hexagonal Ag2O (P-3m1), +4.5% biaxial strain in the (0001) plane, other dimensions held
functional: PET-MAD-S 1.6 (machine-learned potential)
strain energy: 33.03 meV atom⁻¹
mean biaxial stress (tension positive): 7.410 GPa

GaAlAsBi (Pmm2), -1% uniaxial strain along [001]
functional: PET-OMAD-S (machine-learned potential)
strain energy: 0.375 meV atom⁻¹
uniaxial normal stress (compression negative): -0.448 GPa

ordered ScIn$_{0.5}$Ga$_{0.5}$O$_3$ (P$\bar{3}$m1), -0.8% biaxial strain in the (0001) plane
functional: MACE-MPA-0+D3(BJ) (machine-learned potential)
strain energy: 1.844 meV atom⁻¹
mean biaxial stress (tension positive): -3.039 GPa

GeSi$_2$O$_6$ (C2), +1% biaxial strain in the (001) plane
functional: rigid-ion Morse (force field)
strain energy: 0.631 meV atom⁻¹
mean biaxial stress (tension positive): 0.748 GPa

ordered Ga$_{0.4}$Al$_{0.6}$ (C2/m), -3.6% biaxial strain in the (001) plane, other dimensions held
functional: DFT-PBE
remark: doubtful
strain energy: 22.85 meV atom⁻¹

SnSe$_2$O$_6$ (Pa$\bar{3}$), +1.5% uniaxial strain along [001]
functional: DFT-PBEsol
strain energy: 0.233 meV atom⁻¹
uniaxial normal stress (compression negative): 0.379 GPa

PbGeC2 (P-4m2), +2% uniaxial strain along [110], other dimensions held
functional: DFT-PBE
strain energy: 3.749 meV atom⁻¹
uniaxial normal stress (compression negative): 3.818 GPa

MgZn3O4 (P3m1), -1% uniaxial strain along [0001]
functional: SevenNet-0 (machine-learned potential)
strain energy: 0.523 meV atom⁻¹
uniaxial normal stress (compression negative): -1.333 GPa

Nb$_6$AsP$_5$ (Imm2), +2.4% uniaxial strain along [010]
functional: MACE-MPA-0 (machine-learned potential)
strain energy: 7.305 meV atom⁻¹
uniaxial normal stress (compression negative): 6.030 GPa

gallium antimonide-I, +0.8% biaxial strain in the (110) plane
functional: PBE+D4
strain energy: 1.986 meV atom⁻¹
mean biaxial stress (tension positive): 0.780 GPa

intermetallic Cu$_5$NiSn$_2$ (Pmm2), +1.2% uniaxial strain along [001]
functional: DFT-r2SCAN
remark: doubtful
strain energy: 0.460 meV atom⁻¹

intermetallic Mg$_2$CdPb (Pmm2), -1% biaxial strain in the (100) plane
functional: DFT-PBE
remark: doubtful
strain energy: 0.890 meV atom⁻¹

cubic STO, +2% uniaxial strain along [001], other dimensions held
functional: PET-OMAD-S (machine-learned potential)
strain energy: 4.480 meV atom⁻¹
uniaxial normal stress (compression negative): 5.928 GPa

Ti$_2$IrPdSi$_4$ (titanium iridium palladium silicide) (Pm), +1.5% uniaxial strain along [010], other dimensions held
functional: PET-OMat-S (machine-learned potential)
strain energy: 2.484 meV atom⁻¹
uniaxial normal stress (compression negative): 3.449 GPa

anatase-type tin dioxide, -1.5% biaxial strain in the (100) plane
functional: rigid-ion Morse (force field)
strain energy: 6.852 meV atom⁻¹
mean biaxial stress (tension positive): -5.724 GPa

ordered In$_{0.75}$Ga$_{0.25}$Se (P3m1), +2% uniaxial strain along [1-100]
functional: MACE-MPA-0+D3(BJ) (machine-learned potential)
strain energy: 2.137 meV atom⁻¹
uniaxial normal stress (compression negative): 1.183 GPa

Hf$_2$ZrNb$_2$N$_5$ (hafnium zirconium niobium nitride) (I4mm), +1.6% biaxial strain in the (100) plane
functional: DFT-PBE
remark: doubtful
strain energy: 9.130 meV atom⁻¹

InGaO$_3$ (indium gallium oxide) (Cm), +1.5% biaxial strain in the (100) plane
functional: PET-OMAD-S (machine-learned potential)
strain energy: 3.514 meV atom⁻¹
mean biaxial stress (tension positive): 3.002 GPa

titanium dioxide (Pnma), -4.5% biaxial strain in the (001) plane
functional: MACE-MPA-0 (machine-learned potential)
remark: doubtful
strain energy: 15.05 meV atom⁻¹
mean biaxial stress (tension positive): -1.617 GPa

Co3Cu3Sn2 (Pmm2), -0.75% uniaxial strain along [010]
functional: MACE-MPA-0 (machine-learned potential)
strain energy: 0.287 meV atom⁻¹
uniaxial normal stress (compression negative): -0.921 GPa

AuCu I, +2% biaxial strain in the (001) plane
functional: EAM (force field)
strain energy: 1.520 meV atom⁻¹
mean biaxial stress (tension positive): 0.738 GPa

La2Si2O7 (Fd-3m), -2.4% uniaxial strain along [001], other dimensions held
functional: MACE-MPA-0+D3(BJ) (machine-learned potential)
strain energy: 7.061 meV atom⁻¹
uniaxial normal stress (compression negative): -8.544 GPa

hexagonal-diamond germanium, -1.5% uniaxial strain along [11-20]
functional: DFT-r2SCAN
strain energy: 2.373 meV atom⁻¹
uniaxial normal stress (compression negative): -2.209 GPa

Zr$_6$NiTe$_2$ (zirconium nickel telluride) (P$\bar{6}$2m), +3.6% biaxial strain in the (0001) plane, other dimensions held
functional: SevenNet-0 (machine-learned potential)
strain energy: 36.91 meV atom⁻¹
mean biaxial stress (tension positive): 7.102 GPa

PtCd2Zn (P4/mmm), -1% uniaxial strain along [001]
functional: SevenNet-l3i5 (machine-learned potential)
strain energy: 0.471 meV atom⁻¹
uniaxial normal stress (compression negative): -0.854 GPa

sodium hydroxide (Pbcm), +0.75% biaxial strain in the (010) plane
functional: MACE-MPA-0+D3(BJ) (machine-learned potential)
remark: doubtful: it relaxed to a cell whose proportions differ from the given one's by over 8%
strain energy: 0.244 meV atom⁻¹
mean biaxial stress (tension positive): 0.530 GPa

SnSiO4 (Cmmm), +1% biaxial strain in the (010) plane
functional: rigid-ion Morse (force field)
strain energy: 4.222 meV atom⁻¹
mean biaxial stress (tension positive): 6.571 GPa

ordered HgS$_{0.75}$Te$_{0.25}$ (I$\bar{4}$2m), +1.2% biaxial strain in the (001) plane
functional: DFT-PBEsol
strain energy: 0.916 meV atom⁻¹
mean biaxial stress (tension positive): 0.463 GPa

AlBN$_2$ (P3m1), +2.25% shear strain between [1-100] and [11-20]
functional: PET-MAD-S 1.6 (machine-learned potential)
strain energy: 1.741 meV atom⁻¹
shearing stress: 3.020 GPa

ordered Si$_{0.25}$Ge$_{0.75}$ (P3m1), +1.5% biaxial strain in the (0001) plane, other dimensions held
functional: DFT (LDA)
strain energy: 5.943 meV atom⁻¹
mean biaxial stress (tension positive): 2.843 GPa

ZrSnSi$_2$O$_8$ (Immm), -1.5% biaxial strain in the (001) plane
functional: rigid-ion Morse (force field)
strain energy: 11.09 meV atom⁻¹
mean biaxial stress (tension positive): -11.86 GPa

In$_6$As$_5$Sb (P3m1), -4.5% biaxial strain in the (11-20) plane
functional: PET-OMat-S (machine-learned potential)
strain energy: 35.76 meV atom⁻¹
mean biaxial stress (tension positive): -4.127 GPa